At the r²SCAN+rVV10 level, Y<sub>2</sub>AsTe in P6<sub>3</sub>/mmc, hexagonal shows a wavelength (dip in reflectance) of 440 nm and a reflectance (dip in reflectance) of 28 %.